Ga vacancy near the SiO₂/GaN interface, polar faces, GaN (0001) Ga-face against SiO₂, interface 1, 3.3 Å into GaN, site bonded to 4 N; DFT-HSE06 (remark: one site in one model; not converged with the cell's size; this method missed its lab check); ε(-2/-3) − E_VBM, a-SiO₂: 3.22 eV; trap level (-2/-3) below EC of a-SiO₂: 4.26 eV
interstitial H near the interface of orthorhombic HfO2(100) on amorphous SiO2, 3.5 Å into the orthorhombic HfO2 from interface 1, bonded to 1 O at charge +1, bonded to 3 Hf at charge -1; DFT-HSE06 (remark: one site in one model; a metastable level; the H stays a proton, with its electrons on the stack's own atoms; this method missed its lab check); ε(0/-1) − E_VBM, a-SiO₂: 3.03 eV; trap level (0/-1) below EC of a-SiO₂: 4.44 eV